Calculated properties

DFT-HSE06 gives a neutral Zn vacancy (site 3 of 4) in Mg3IrZn8 in P3m1 (36-atom cell) an electronic DOS in a window of about ±0.4 eV centered on the Fermi energy of 0.210 states/eV per atom. rVV10 gives Te(S)^0 (site 4 of 5) in ordered Hf0.5Zr0.5S1.25Te0.75 in P1 (24-atom cell) (remark: doubtful: it relaxed to a cell whose proportions differ from the given one's by over 8%) an electronic DOS in a window of about ±0.4 eV centered on the Fermi energy of 0.218 states/eV per atom. r2SCAN+SOC gives the (10-10) surface of Ca2RhZn3 in P63/mmc (13.8 Å film) an electron work function of 2.59 eV. HISS+SOC gives V3WRh8 in C2/m a calculated energy band gap of 0.00 eV. r2SCAN+rVV10 predicts that Va(Fe)^0 (8-fold site) in Fe8Ga in I4/mmm (27-atom cell, Ga-rich) (remark: doubtful: it includes the strain energy of another functional's geometry) has a formation energy of 2.15 eV. DFT-r2SCAN predicts that Cr(V) in HfVF6 in Fm-3m (1 in 4) has a cell spin magnetic moment of 13 Bohr magnetons and a max. atomic spin moment ms of 3.432 Bohr magnetons. r2SCAN+D3(BJ) gives a two-dimensional (2D) nanosheet of TiSn2Se6 in C2/m (2 layers) an energy of cleavage of 0.32 J/m^2. DFT-HSE06 gives the (10-10) surface of Sc4Rh2CuZn in R-3m (3.9 Å film) an electron work function of 3.10 eV. DFT-r2SCAN gives Va(Y)^0 in barium yttrium oxide (BaY2O4) in Cmcm (28-atom cell, from the pure elements) a formation energy of 12.99 eV. DFT-r2SCAN predicts that Si(Sn)^0 in ordered Sn0.5Ge0.25Si0.25O2 in P2/m (48-atom cell, from the pure elements) (remark: doubtful: it includes the strain energy of another functional's geometry) has a formation energy of -2.34 eV. DFT-r2SCAN gives Ba3CaSr4Cd8 in R3m a density ρ of 4.348 g cm⁻³, a ⟨dNN⟩ of 3.175 Å, an a of 9.976 Å, a c of 22.62 Å, a Ba–neighbour distance averaged over the 7 closest atoms of 3.680 Å and a Ca–neighbour distance averaged over the 7 closest atoms of 3.475 Å. DFT (LDA) gives Bi2S2Se in Immm a calculated energy band gap of 0.63 eV. DFT-r2SCAN predicts that La2Pt3AuSi4 in P-4m2 has an electronic DOS in a window of about ±0.4 eV centered on the Fermi energy of 0.407 states/eV per atom. OFR2 gives ordered Hf1.5Zr2.5C2SO in Pm an electronic DOS in a window of about ±0.4 eV centered on the Fermi energy of 0.287 states/eV per atom. DFT-PBEsol gives a (101) film of Mg5Y (about 13 Å thick ({301} on the underlying tetragonal axes)) an a of 3.505 Å, a lattice parameter b of 12.10 Å, a ⟨dNN⟩ of 3.102 Å and a thickness d from the bottommost to the topmost atom of 12.07 Å. HSEsol predicts that the (101) surface of Ir4Cu in I4/m (9.6 Å film) (remark: doubtful: it includes the strain energy of another functional's geometry) has an E_surf of 3.31 J/m^2. MN15 predicts that Va(Si)^0 (site 1 of 3) in TiSi5C6 in R3 (48-atom cell) has a calculated width of the largest electronic gap close to EF of 3.105 eV, a calculated energy separation between the highest filled and lowest empty states of 3.105 eV, a cell spin magnetic moment of 2 Bohr magnetons and a max. atomic spin moment ms of 0.336 Bohr magnetons. r2SCAN+D3(BJ) predicts that the (110) surface of CaBi in P4/mmm (13.1 Å film) has an electronic DOS in a window of about ±0.2 eV centered on the Fermi energy of 0.430 states/eV per atom. r2SCAN+SOC gives the (110) surface of La2ScAg in P4mm (10.0 Å film) a calculated energy band gap of 0.00 eV. r2SCAN+D3(BJ) predicts that Al(Hf)^0 (12-fold site) in Hf6MoAl in C2/m (32-atom cell) has an electronic DOS in a window of about ±0.4 eV centered on the Fermi energy of 0.827 states/eV per atom. DFT-r2SCAN gives Ba(Hf) (15-fold site) in Hf5Si3 in P-31m (1 in 30) an electronic DOS in a window of about ±0.4 eV centered on the Fermi energy of 0.484 states/eV per atom. PET-OMAD-S (machine-learned potential) gives Pt substituting for Ge in beta-Ge3N4 in P63/m (1 in 12) a substitution energy E_sub of 4.91 eV. DFT-PBEsol predicts that the (10-10) surface of SrMgGa4 in P6/mmm (11.8 Å film) (remark: doubtful) has an electronic DOS in a window of about ±0.2 eV centered on the Fermi energy of 0.395 states/eV per atom. HSEsol gives ordered GaAs0.4Sb0.6 in I-4m2 a calculated energy band gap of 0.64 eV. DFT (LDA) predicts that the (110) surface of vanadium nitride (VN) in I41md (7.5 Å film) has a CBM depth below vacuum of 3.56 eV. MS1 gives the (110) surface of CaAuInGa in Cmc21 (8.3 Å film) (remark: doubtful: it includes the strain energy of another functional's geometry) an E_surf of 0.97 J/m^2. DFT-PBEsol gives the (110) surface of L21 ScPd2Al (8.9 Å film) (remark: doubtful) an electronic DOS in a window of about ±0.2 eV centered on the Fermi energy of 0.578 states/eV per atom. DFT-PBEsol predicts that La2NiGaSi2 in Imm2 (remark: without LO-TO splitting) has a highest Γ-point phonon frequency of 335 cm⁻¹. GAM gives ordered Sc0.1Ga0.1Al0.8N in C2/m an enthalpy of formation of -0.36 eV atom⁻¹. SOGGA predicts that tantalum digermanide (TaGe2) in P3112 has an electronic DOS in a window of about ±0.4 eV centered on the Fermi energy of 0.322 states/eV per atom. HSE12s predicts that the (100) surface of Ta3Pd in Cmmm (5.2 Å film) has an electronic DOS in a window of about ±0.2 eV centered on the Fermi energy of 0.808 states/eV per atom. PET-OMat-S (machine-learned potential) gives the (001) surface of trirutile zinc tantalate (4.6 Å film) an E_surf of 2.38 J/m^2.